Simulation summary

Calculations on Ru at the Σ3 symmetric tilt boundary with (111) boundary plane and [11̄0] tilt axis in fcc Cu (solute coverage of one atom per 0.66 nm²) with RPBE (remark: the same calculation in r2SCAN missed its lab check) yield an E_seg,min (from a bulk Cu substitutional site, negative if bound) of 0.03 eV.